DFT results

## [SiO2(C2H3O2)(OH)]²⁻ anion in water, tetrahedral, singlet, ligand bound by 1 carboxyl O; ligand, in any protonation state: acetate
B3LYP-D4/C-PCM with 12 explicit outer waters results
mean bond length from Si to the ligand's carboxyl O: 1.737 Å
mean bond length from Si to oxo: 1.593 Å
mean bond length from Si to hydroxide: 1.664 Å
number of hydrogen bonds donated to the outer waters: 1
number of hydrogen bonds accepted from the outer waters: 9